Simulation summary

Al2NP (R-3m, rhombohedral) by PBE → formation enthalpy -0.43 eV atom⁻¹
ordered Cd0.5Zn0.5Se (P3m1, trigonal), at 6 gigapascals by PET-MAD-S 1.6 (machine-learned potential) → volume 23.4 Å3/atom
Zr3S (P6_322, hexagonal) by PBE → volume 21.8 Å3/atom
LaP5 (P2_1/m, monoclinic), +0.75% equibiaxial strain in (001) by MACE-MPA-0+D3(BJ) (machine-learned potential) (remark: doubtful: it relaxed to a cell whose proportions differ from the given one's by over 8%) → volume 19.3 Å3/atom
AlB3N4 (Imm2), at 3 GPa by HSE06@PBE → computed minimum direct band gap 4.037 eV
MoB4 (Immm, orthorhombic), +2% equibiaxial strain in (001) by PBE → volume 8.9 Å3/atom
ordered Sn0.2Si0.3Ge0.5 (I-4m2, tetragonal), under biaxial strain of +2.4% in the (001) plane, other dimensions fixed by PBEsol (remark: doubtful) → E_strain 12.12 meV per atom
BiLi3 (P6_3/mmc, hexagonal) by SCAN → computed bandgap energy 0.66 eV; vs expt.: BiLi3 (Fm-3m): band gap 0.7 eV (thermal gap)